Calculated properties

PW91 run on ordered Sn0.5Ge0.5 (space group Fmmm), strained +0.75% in shear between [010] and [100] finished: N(E) within ~0.2 eV of EF = 0.403 states/eV per atom
DFT-LDA run on ordered Si0.5Sn0.5 (space group P2/c) finished: N(E) within ~0.2 eV of EF = 0.450 states/eV per atom, avg. Fermi velocity vF = 9.280 10⁵ m/s
GFN1-xTB (tight binding) run on SnGe7 (space group R3m) finished: N(E) within ~0.2 eV of EF = 0.050 states/eV per atom
DFT (PBEsol) run on RuLaBa2Se6 (space group R-3), at 1.5 gigapascals finished: N(E) within ~0.2 eV of EF = 0.785 states/eV per atom, spin polarization near EF = -32.35 %